{"compound": "methylated a-SiO₂ representing SiOCH, with surface densities of 2.8 nm⁻² for Si-CH₃ and 1.4 nm⁻² for OH", "system": "reaction O-H* + Ru(tmm)(CO)3 → O-Ru(CO)3(tmm·H)* (Ru(tmm)(CO)3 = tricarbonyl(trimethylenemethane)ruthenium) at a full inhibitor layer of 1,3-dimethylimidazol-2-ylidene (bound by IMe + H* → C5H9N2*; 0.7 per nm²), supercell area 1.45 nm², p_gas = 10 Pa", "method": "transition-state theory on rev-vdW-DF2//r2SCAN+rVV10", "remark": "not checked against measurements; from a constrained structure, not a true saddle; one patch of a glass that a learned potential made; the product can fall back, so it assumes a further step that takes 1 s; the slab may have a lower form; the true top may be higher; with estimated vibrations", "log10 of the site-normalized net reaction rate in s⁻¹ at 150 °C, with competing channels neglected": -11.5, "log10 of the site-normalized net reaction rate in s⁻¹ at 250 °C, with competing channels neglected": -12.0, "log10 of the site-normalized net reaction rate in s⁻¹ at 350 °C, with competing channels neglected": -12.3}
{"compound": "amorphous Al₂O₃ surface bearing 7.2 OH groups per nm²", "system": "reaction Hf(OiPr)4 → Hf(OiPr)3* + OiPr* (Hf(OiPr)4 = tetraisopropoxohafnium), supercell area 2.22 nm², p_gas = 10 Pa", "method": "transition-state theory on HSE06-D3(BJ)//r2SCAN+rVV10", "remark": "r2SCAN+rVV10 missed its lab check on sticking probabilities; a higher saddle may lie on the way; an unconfirmed saddle; includes a surface proton's move; one patch of a glass that a learned potential made; other bonds change too; the product can fall back, so it assumes a further step that takes 1 s; the saddle may be that of another motion; the slab has a lower form; with estimated vibrations", "log10 of the site-normalized net reaction rate in s⁻¹ at 150 °C, with competing channels neglected": 1.6, "log10 of the site-normalized net reaction rate in s⁻¹ at 250 °C, with competing channels neglected": 1.3, "log10 of the site-normalized net reaction rate in s⁻¹ at 350 °C, with competing channels neglected": 1.1, "log10 of the site-normalized net reaction rate in s⁻¹ at 450 °C, with competing channels neglected": 0.4}
{"compound": "amorphous Si3N4 with 4.3 NH2 and 4.3 NH per nm²", "system": "reaction [C2H3O2]* + Ru(EtCp)(NC4H4) → EtCp* + [C2H3O2]Ru(NC4H4) (Ru(EtCp)(NC4H4) = (ethylcyclopentadienyl)(pyrrolyl)ruthenium) at a full inhibitor layer of acetic acid (bound by AcOH + NH2* → C2H3O2* + NH3; 4.3 per nm²), less one molecule per cell,, 1.16 nm² cell, gas at 10 Pa", "method": "transition-state theory on optB88-vdW//r2SCAN+rVV10", "remark": "not checked against measurements; from a constrained structure, not a true saddle; its edge-sharing tetrahedra may be unusually reactive; one patch of a glass that a learned potential made; the final products' energy is unknown; the slab has a lower form; with estimated vibrations", "log10 of the site-normalized net reaction rate in s⁻¹ at 150 °C, with competing channels neglected": -48.7, "log10 of the site-normalized net reaction rate in s⁻¹ at 250 °C, with competing channels neglected": -39.6, "log10 of the site-normalized net reaction rate in s⁻¹ at 350 °C, with competing channels neglected": -33.5}
{"compound": "clean Ru(0001)", "system": "reaction Ru(tmm)(CO)3 → C7H5O3Ru* + H* (by C-H scission; Ru(tmm)(CO)3 = tricarbonyl(trimethylenemethane)ruthenium) at a full inhibitor layer of methanesulfonic acid (bound by MeSO3H → CH3SO3* + ½ H2; 5.7 per nm²), supercell area 1.57 nm², p_gas = 10 Pa", "method": "transition-state theory on r2SCAN+rVV10", "remark": "not checked against measurements; a higher saddle may lie on the way; an inhibitor lifts off the surface, over an unknown barrier; assumes that the H is carried off; includes a rearrangement of the surface; the inhibitors move aside, over an unknown barrier; with estimated vibrations", "log10 of the site-normalized net reaction rate in s⁻¹ at 150 °C, with competing channels neglected": -30.1, "log10 of the site-normalized net reaction rate in s⁻¹ at 250 °C, with competing channels neglected": -24.6, "log10 of the site-normalized net reaction rate in s⁻¹ at 350 °C, with competing channels neglected": -20.8}
{"compound": "clean Mo(110)", "system": "reaction Ru(tmm)(CO)3 → C7H5O3Ru* + H* (by C-H scission; Ru(tmm)(CO)3 = tricarbonyl(trimethylenemethane)ruthenium) at a full inhibitor layer of butanethiol (bound by BuSH → C4H9S* + ½ H2; 5.9 per nm²), supercell area 1.54 nm², p_gas = 10 Pa", "method": "transition-state theory on optB88-vdW//r2SCAN+rVV10", "remark": "not checked against measurements; from a constrained structure, not a true saddle; the final products' energy is unknown; the inhibitors move aside, over an unknown barrier; with estimated vibrations", "log10 of the site-normalized net reaction rate in s⁻¹ at 150 °C, with competing channels neglected": -42.5, "log10 of the site-normalized net reaction rate in s⁻¹ at 250 °C, with competing channels neglected": -35.0, "log10 of the site-normalized net reaction rate in s⁻¹ at 350 °C, with competing channels neglected": -29.8}
{"compound": "bare W(110)", "system": "reaction HfCl4 → HfCl3* + Cl* at a full inhibitor layer of methanethiol (bound by MeSH → CH3S* + ½ H2; 8.1 per nm²), less one molecule per cell,, 1.48 nm² cell, gas at 10 Pa", "method": "transition-state theory on r2SCAN+rVV10", "remark": "not checked against measurements; a higher saddle may lie on the way; a lower path may exist; a product has no bond to the surface, and might desorb; an unconfirmed saddle; other bonds change too; the inhibitors move aside, over an unknown barrier; the product can fall back, so it assumes a further step that takes 1 s; the reference layer relaxed to a lower form; with estimated vibrations", "log10 of the site-normalized net reaction rate in s⁻¹ at 150 °C, with competing channels neglected": -6.7, "log10 of the site-normalized net reaction rate in s⁻¹ at 250 °C, with competing channels neglected": -8.1, "log10 of the site-normalized net reaction rate in s⁻¹ at 350 °C, with competing channels neglected": -9.0}
{"compound": "clean (100)-oriented TiN surface", "system": "reaction MoCl5 → MoCl4* + Cl* at a full inhibitor layer of butanethiol (bound by BuSH → C4H9S* + ½ H2; 5.6 per nm²), supercell area 1.78 nm², p_gas = 10 Pa", "method": "transition-state theory on optB88-vdW//r2SCAN+rVV10", "remark": "not checked against measurements; from a constrained structure, not a true saddle; other bonds change too; the adsorbed precursor is ionized, so this holds only at about one per cell; the inhibitors move aside, over an unknown barrier; the product can fall back, so it assumes a further step that takes 1 s; the reference layer relaxed to a lower form; the top may be a constrained point on the way into the layer; with estimated vibrations", "log10 of the site-normalized net reaction rate in s⁻¹ at 250 °C, with competing channels neglected": -19.9, "log10 of the site-normalized net reaction rate in s⁻¹ at 400 °C, with competing channels neglected": -16.2, "log10 of the site-normalized net reaction rate in s⁻¹ at 550 °C, with competing channels neglected": -15.8}
{"compound": "clean Cu(111)", "system": "reaction [C4H9S]* + Hf(MeCp)2Me(OMe) → Me* + [C4H9S]Hf(MeCp)2(OMe)* (Hf(MeCp)2Me(OMe) = methoxo(methyl)bis(methylcyclopentadienyl)hafnium) at a full inhibitor layer of butanethiol (bound by BuSH → C4H9S* + ½ H2; 6.1 per nm²), supercell area 1.48 nm², p_gas = 10 Pa", "method": "transition-state theory on rev-vdW-DF2//r2SCAN+rVV10", "remark": "not checked against measurements; a higher saddle may lie on the way; a product has no bond to the surface, and might desorb; a surface atom is drawn up, over an unknown barrier; an inhibitor lifts off the surface, over an unknown barrier; from a constrained structure, not a true saddle; includes a rearrangement of the surface; the product can fall back, so it assumes a further step that takes 1 s; the top may be a constrained point on the way into the layer; with estimated vibrations", "log10 of the site-normalized net reaction rate in s⁻¹ at 150 °C, with competing channels neglected": -27.4, "log10 of the site-normalized net reaction rate in s⁻¹ at 250 °C, with competing channels neglected": -25.1, "log10 of the site-normalized net reaction rate in s⁻¹ at 350 °C, with competing channels neglected": -23.5}
{"compound": "amorphous Ta2O5 with 4.7 OH per nm²", "system": "reaction O-H* + MoO2Cl2 → O-MoO2Cl* + HCl at a full inhibitor layer of trimethoxy(propyl)silane (bound by Si(nPr)(OMe)3 + H* → SiC5H13O2* + CH4O; 1.6 per nm²), less one molecule per cell,, 1.27 nm² cell, gas at 10 Pa", "method": "transition-state theory on rev-vdW-DF2//r2SCAN+rVV10", "remark": "not checked against measurements; an unconfirmed saddle; one patch of a glass that a learned potential made; the slab has a lower form; with estimated vibrations", "log10 of the site-normalized net reaction rate in s⁻¹ at 250 °C, with competing channels neglected": 2.8, "log10 of the site-normalized net reaction rate in s⁻¹ at 400 °C, with competing channels neglected": 2.2, "log10 of the site-normalized net reaction rate in s⁻¹ at 550 °C, with competing channels neglected": 1.7}
{"compound": "amorphous HfO₂ surface bearing 6.7 OH groups per nm²", "system": "reaction O-H* + Hf(MeCp)2Me2 → O-Hf(MeCp)Me2* + MeCpH (Hf(MeCp)2Me2 = dimethylbis(methylcyclopentadienyl)hafnium) at a full inhibitor layer of (dimethylamino)trimethylsilane (bound by SiMe3(NMe2) + H* → SiC3H9* + C2H7N; 2.5 per nm²), less one molecule per cell,, supercell area 1.19 nm², p_gas = 10 Pa", "method": "transition-state theory on rev-vdW-DF2//r2SCAN+rVV10", "remark": "not checked against measurements; one patch of a glass that a learned potential made; with estimated vibrations", "log10 of the site-normalized net reaction rate in s⁻¹ at 150 °C, with competing channels neglected": -24.4, "log10 of the site-normalized net reaction rate in s⁻¹ at 250 °C, with competing channels neglected": -20.3, "log10 of the site-normalized net reaction rate in s⁻¹ at 350 °C, with competing channels neglected": -17.4}